DFT results

1. SrSn [Cmcm]: r2SCAN meta-GGA theoretical band gap E_g 0.0 eV
2. Ba2CuO2I [R-3m]: HSE06 hybrid DFT theoretical band gap E_g 3.7 eV